normal spinel magnesium indium oxide by PET-MAD-S 1.6 (machine-learned potential) → Tr(κL)/3 at 300 K 24.59 W/(m K), direction-averaged lattice contribution to the thermal conductivity at 300 K with every element isotopically pure 24.70 W/(m K)